According to r2SCAN, HfMo2N3 (C2/m) has a formation energy of -0.89 eV/atom.
At the PBE level, ScNbO4 (P-4m2) (external pressure of 2 GPa) shows a volume of 10.7 Å³/atom.
At the PBEsol level, FeSO4 (Cmcm) (remark: doubtful) shows a density of states within about 0.4 eV of the Fermi level of 0.388 states/eV per atom and a spin polarisation near the Fermi level of -100 %.
According to LDA, Ba2TiO4 (I4/mmm) (cell parameters taken from Eu2TiO4) has a mean distance to the nearest neighbour of 2.030 Å and a mean distance from the Ba site to its 9 nearest neighbours of 2.624 Å.
At the PBE level, GaInBi2 (P3m1) shows a density of 6.820 g/cm³, a mean distance to the nearest neighbour of 2.839 Å, a lattice constant a of 4.684 Å, a lattice constant c of 7.720 Å and a mean distance from the In site to its 4 nearest neighbours of 2.928 Å.
At the PBEsol level, Y2Sc5AlN8 (P4/mmm) shows a shear modulus (Hill average) of 144.9 GPa, a Young's modulus (Hill average) of 349.7 GPa, an elastic constant C11 of 373.4 GPa, an elastic constant C12 of 95.90 GPa, an elastic constant C13 of 110.5 GPa and an elastic constant C33 of 413.4 GPa.
According to r2SCAN, Ti4Nb2CN5 (P-3m1) has a formation energy of -1.53 eV/atom.
According to PBEsol, ordered TaSi0.75Ge0.25 (Pmmm) has a density of 11.67 g/cm³, a mean distance to the nearest neighbour of 2.580 Å, a lattice constant a of 3.545 Å, a lattice constant b of 4.677 Å, a lattice constant c of 7.559 Å and a mean distance from the Ta site to its 12 nearest neighbours of 2.844 Å.
According to PBEsol, ScBa2NbO6 (P4/mmm) has a computed smallest direct gap of 0.635 eV.
At the PBEsol level, NaNiTe2 (C2/c) (remark: without LO-TO splitting) shows a highest zone-center phonon frequency of 234 cm-1.
According to HSE06, an atomically thin sheet of ordered W0.5Mo0.5Se2 (cell parameters taken from WMoS4) has a computed smallest direct gap of 1.994 eV.
At the PBE level, Ga4NAs3 (Cmmm) shows a volume of 17.4 Å³/atom.